Calculated properties

According to WC, hcp ruthenium has a density of states within about 0.2 eV of the Fermi level of 0.810 states/eV per atom.
According to DFT (PBE), hexagonal NbRu in No. 194 has a density of states within about 0.2 eV of the Fermi level of 0.764 states/eV per atom and a mean Fermi velocity of 5.039 10⁵ m/s.